We ran rev-vdW-DF2//r2SCAN+rVV10 on the reaction Co(acac)* + Cl* + Hacac(g) → Co(acac)2* + HCl(g) at a top Co atom (originally bonded to 5 Cl) on CoCl2(10-14) (1.49 nm² cell) (remark: not checked against measurements; its electronic state is in doubt) and found that its energy of reaction for ligand uptake is 0.20 eV.

We ran HSE06-D3(BJ)//r2SCAN+rVV10 on the reaction SnCl3* + F* + SiCl4(g) → SnCl4* + SiFCl3(g) at a top Sn atom (originally bonded to 5 O and 1 F) on fluorinated rutile SnO$_{2}$ (110) facet with 9.3 × 10¹⁴ F atoms/cm² (simulation cell with a 1.29 nm² cross-section parallel to the surface) (remark: not checked against measurements; a state may be metastable; sensitive to the slab's thickness; the last uptake includes an O atom's return to its site) and found that its energy of reaction for ligand uptake is 0.12 eV.

We ran RPBE//r2SCAN+rVV10 on the reaction Al* + F* + HBr(g) → AlBr* + HF(g) at the added Al atom (originally bonded to 5 F) on α-AlF$_{3}$(01$\bar{1}$2) with one extra AlF$_{3}$ formula unit (simulation cell with a 1.92 nm² cross-section parallel to the surface) (remark: not checked against measurements) and found that its energy of reaction for ligand uptake is 0.34 eV.

We ran RPBE//r2SCAN+rVV10 on the reaction La* + F* + iPrOH(g) → La(OiPr)* + HF(g) at a top La atom (originally bonded to 9 F) on LaF$_{3}$(0001) (simulation cell with a 1.33 nm² cross-section parallel to the surface) (remark: not checked against measurements) and found that its energy of reaction for ligand uptake is 1.00 eV.

We ran r2SCAN+rVV10 on the reaction Si* + CH3OH(g) → Si(OCH3)* + H* (on O) at a top Si atom (originally bonded to 4 O) on amorphous SiO$_{2}$ with 1.4 free OH groups per square nanometre (simulation cell with a 1.45 nm² cross-section parallel to the surface) (remark: not checked against measurements; one patch of a glass that a learned potential made; the site is in a strained three-membered ring; the surface is metastable, as it has a lower form) and found that its energy of reaction for ligand uptake is -1.93 eV.

We ran RPBE//r2SCAN+rVV10 on the reaction Sc* + CF3COOH(g) → Sc(CF3COO)* + H* (on O) at a top Sc atom (originally bonded to 5 O) on clean (111) surface of bixbyite Sc$_{2}$O$_{3}$ (simulation cell with a 1.67 nm² cross-section parallel to the surface) (remark: not checked against measurements; a state may be metastable) and found that its energy of reaction for ligand uptake is -1.53 eV.

We ran r2SCAN+rVV10 on the reaction Hf(hfac)* + F* + Hhfac(g) → Hf(hfac)2* + HF(g) at a top Hf atom (originally bonded to 6 F) on amorphous HfOF$_{2}$ (simulation cell with a 1.39 nm² cross-section parallel to the surface) (remark: not checked against measurements; a state may be metastable; crowded by its periodic images; one site of one small amorphous model) and found that its energy of reaction for ligand uptake is -0.30 eV.

When the reaction Al(NH3)* + NH3(g) → Al(NH3)2* at a top Al atom (originally bonded to 3 F and 3 O) on fluorinated α-Al$_{2}$O$_{3}$(0001), θ(F) = 10.2 nm⁻² (on a reconstructed surface, cell area 1.37 nm²) is calculated with HSE06-D3(BJ)//r2SCAN+rVV10 (remark: not checked against measurements; a state may be metastable; the starting site has a lower form; the surface has many rebuilt forms, and lower ones may exist), the energy of reaction for ligand uptake is -1.02 eV.

We ran r2SCAN+rVV10 on the reaction Hf* + pyridine(g) → Hf(py)* (py = pyridine) at a top Hf atom (originally bonded to already come out onto the surface, 6.3 Å from its site, and has 6 F) on fluorinated ($\bar{1}$11) facet of m-HfO$_{2}$ carrying 18.3 F per square nanometre (on a reconstructed surface, cell area 1.31 nm²) (remark: not checked against measurements; the surface has many rebuilt forms, and lower ones may exist; the surface is metastable, as it has a lower form) and found that its energy of reaction for ligand uptake is -1.88 eV.

When the reaction Zr(HCOO)2* + HCOOH(g) → Zr(HCOO)3* + H* (on O) at a top Zr atom (originally bonded to 6 O) on clean monoclinic ZrO$_{2}$($\bar{1}$11) surface (simulation cell with a 1.33 nm² cross-section parallel to the surface) is calculated with ωB97M-V//r2SCAN+rVV10 (remark: not checked against measurements; a state may be metastable), the energy of reaction for ligand uptake is -1.82 eV.

When the reaction Hf(CH3)* + F* + Al(CH3)3(g) → Hf(CH3)2* + AlF(CH3)2(g) at a top Hf atom (originally bonded to 6 F) on HfF$_{4}$(100) (simulation cell with a 1.52 nm² cross-section parallel to the surface) is calculated with RPBE//r2SCAN+rVV10 (remark: not checked against measurements), the energy of reaction for ligand uptake is 0.64 eV.

When the reaction Zr* + F* + Al(CH3)3(g) → Zr(CH3)* + AlF(CH3)2(g) at a top Zr atom (originally bonded to 6 F) on ZrF$_{4}$ (β polymorph), ($\bar{1}$11) surface (simulation cell with a 1.80 nm² cross-section parallel to the surface) is calculated with rev-vdW-DF2//r2SCAN+rVV10 (remark: not checked against measurements), the energy of reaction for ligand uptake is 0.36 eV.

When the reaction Ga* + F* + HI(g) → GaI* + HF(g) at a top Ga atom (originally bonded to 3 F and 2 O) on fluorinated β-Ga2O3(010), with 11.6 F per nm² (1.37 nm² cell) is calculated with r2SCAN+rVV10 (remark: not checked against measurements; the surface is metastable, as it has a lower form), the energy of reaction for ligand uptake is -0.74 eV.

We ran r2SCAN+rVV10 on the reaction Zn* + Cl* + Hacac(g) → Zn(acac)* + HCl(g) at a top Zn atom (originally bonded to 4 Cl) on (100) face of ZnCl$_{2}$ in the δ phase (simulation cell with a 1.82 nm² cross-section parallel to the surface) (remark: not checked against measurements) and found that its energy of reaction for ligand uptake is 0.36 eV.

We ran HSE06-D3(BJ)//r2SCAN+rVV10 on the reaction Hf* + F* + Zn(C2H5)2(g) → Hf(C2H5)* + ZnF(C2H5)(g) at a top Hf atom (originally bonded to 6 F) on HfF$_{4}$(100) (simulation cell with a 1.52 nm² cross-section parallel to the surface) (remark: not checked against measurements) and found that its energy of reaction for ligand uptake is 0.87 eV.

We ran r2SCAN+rVV10 on the reaction Ga(hfac)* + Cl* + Hhfac(g) → Ga(hfac)2* + HCl(g) at a top Ga atom (originally bonded to 3 N and 2 Cl) on GaN(0001), with three Cl for every four top Ga atoms (simulation cell with a 1.05 nm² cross-section parallel to the surface) (remark: not checked against measurements; a state may be metastable; crowded by its periodic images; the polar slab has an unscreened field) and found that its energy of reaction for ligand uptake is 2.87 eV.

When the reaction Sn* + F* + Al(CH3)3(g) → Sn(CH3)* + AlF(CH3)2(g) at a top Sn atom (originally bonded to 6 F) on SnF$_{4}$(001) (simulation cell with a 1.65 nm² cross-section parallel to the surface) is calculated with r2SCAN+rVV10 (remark: not checked against measurements), the energy of reaction for ligand uptake is -2.00 eV.

We ran ωB97M-V//r2SCAN+rVV10 on the reaction Sr* + F* + Zn(C2H5)2(g) → Sr(C2H5)* + ZnF(C2H5)(g) at a top Sr atom (originally bonded to 7 F) on SrF$_{2}$(111) (simulation cell with a 1.29 nm² cross-section parallel to the surface) (remark: not checked against measurements) and found that its energy of reaction for ligand uptake is 1.99 eV.

We ran ωB97M-V//r2SCAN+rVV10 on the reaction Ti(Me2amd)* + H(Me2amd)(g) → Ti(Me2amd)2* + H* (on O) (Me2amd = N,N'-dimethylacetamidinate) at a top Ti atom (originally bonded to 5 O) on clean (101) surface of anatase TiO$_{2}$ (simulation cell with a 1.55 nm² cross-section parallel to the surface) (remark: not checked against measurements; a state may be metastable) and found that its energy of reaction for ligand uptake is -0.58 eV.

When the reaction InI* + F* + HI(g) → InI2* + HF(g) at a top In atom (originally bonded to 6 F) on InF3(01-12) (1.17 nm² cell) is calculated with RPBE//r2SCAN+rVV10 (remark: not checked against measurements; a state may be metastable), the energy of reaction for ligand uptake is 0.24 eV.

When the reaction Mg* + NH3(g) → Mg(NH3)* at a top Mg atom (originally bonded to 5 F) on MgF$_{2}$(110) (simulation cell with a 1.58 nm² cross-section parallel to the surface) is calculated with rev-vdW-DF2//r2SCAN+rVV10 (remark: not checked against measurements), the energy of reaction for ligand uptake is -1.29 eV.

When the reaction MgCl2(NH3)* + NH3(g) → MgCl2(NH3)2* at a top Mg atom (originally bonded to 5 O) on bare MgO(100) (1.41 nm² cell) is calculated with r2SCAN+rVV10 (remark: not checked against measurements; a state may be metastable), the energy of reaction for ligand uptake is -0.63 eV.

When the reaction ZnCl* + F* + SiCl4(g) → ZnCl2* + SiFCl3(g) at a top Zn atom (originally bonded to 4 F and 1 O) on fluorinated wurtzite ZnO (10$\bar{1}$0) surface with an F coverage of 11.9 nm⁻² (simulation cell with a 1.34 nm² cross-section parallel to the surface) is calculated with HSE06-D3(BJ)//r2SCAN+rVV10 (remark: not checked against measurements; a state may be metastable; the surface is metastable, as it has a lower form), the energy of reaction for ligand uptake is -0.99 eV.

When the reaction Mn(acac)* + Cl* + Hacac(g) → Mn(acac)2* + HCl(g) at a top Mn atom (originally bonded to 5 Cl) on MnCl2(10-14) (1.58 nm² cell) is calculated with HSE06-D3(BJ)//r2SCAN+rVV10 (remark: not checked against measurements), the energy of reaction for ligand uptake is 0.19 eV.

When the reaction Li* + F* + SiH4(g) → LiH* + SiH3F(g) at a top Li atom (originally bonded to 5 F) on LiF(100) (simulation cell with a 1.18 nm² cross-section parallel to the surface) is calculated with r2SCAN+rVV10 (remark: not checked against measurements), the energy of reaction for ligand uptake is 1.51 eV.

When the reaction Cu(C2H5)* + Cl* + C2H6(g) → Cu(C2H5)2* + HCl(g) at a top Cu atom (originally bonded to 4 Cl) on CuCl$_{2}$(001) (simulation cell with a 1.67 nm² cross-section parallel to the surface) is calculated with RPBE//r2SCAN+rVV10 (remark: not checked against measurements; a lower magnetic state may exist; a state may be metastable; an electron also moves, which the equation doesn't show; its electronic state is in doubt), the energy of reaction for ligand uptake is 1.55 eV.

We ran r2SCAN+rVV10 on the reaction Sc* + F* + HI(g) → ScI* + HF(g) at a top Sc atom (originally bonded to 5 F) on 5-coordinated surface site of ScF$_{3}$ (100) (simulation cell with a 1.62 nm² cross-section parallel to the surface) (remark: not checked against measurements) and found that its energy of reaction for ligand uptake is 0.00 eV.

When the reaction Mg* + THF(g) → Mg(THF)* at a top Mg atom (originally bonded to 5 Cl) on MgCl$_{2}$(10$\bar{1}$4) (simulation cell with a 1.56 nm² cross-section parallel to the surface) is calculated with HSE06-D3(BJ)//r2SCAN+rVV10 (remark: not checked against measurements), the energy of reaction for ligand uptake is -1.15 eV.

We ran r2SCAN+rVV10 on the reaction AlCl2* + F* + HCl(g) → AlCl3* + HF(g) at a top Al atom (originally bonded to 4 F and 2 O) on amorphous AlOF (on a reconstructed surface, cell area 1.39 nm²) (remark: not checked against measurements; a state may be metastable; one site of one small amorphous model) and found that its energy of reaction for ligand uptake is 0.82 eV.

When the reaction Zr* + F* + HBr(g) → ZrBr* + HF(g) at a top Zr atom (originally bonded to already come out onto the surface, 6.4 Å from its site, and has 6 F) on fluorinated ($\bar{1}$11) facet of m-ZrO$_{2}$ carrying 18.0 F per square nanometre (on a reconstructed surface, cell area 1.33 nm²) is calculated with r2SCAN+rVV10 (remark: not checked against measurements; a state may be metastable; the surface has many rebuilt forms, and lower ones may exist; the surface is metastable, as it has a lower form), the energy of reaction for ligand uptake is 0.21 eV.

We ran HSE06-D3(BJ)//r2SCAN+rVV10 on the reaction Ga* + TMEDA(g) → Ga(TMEDA)* (TMEDA = tetramethylethylenediamine) at a top Ga atom (originally bonded to 5 F) on 5-coordinated surface site of GaF$_{3}$ (01$\bar{1}$2) (simulation cell with a 2.01 nm² cross-section parallel to the surface) (remark: not checked against measurements) and found that its energy of reaction for ligand uptake is -2.89 eV.

When the reaction Ni* + Cl* + Hdmae(g) → Ni(dmae)* + HCl(g) (dmae = 2-dimethylaminoethoxide) at a top Ni atom (originally bonded to 5 Cl) on NiCl$_{2}$(10$\bar{1}$4) (simulation cell with a 1.44 nm² cross-section parallel to the surface) is calculated with rev-vdW-DF2//r2SCAN+rVV10 (remark: not checked against measurements), the energy of reaction for ligand uptake is -0.58 eV.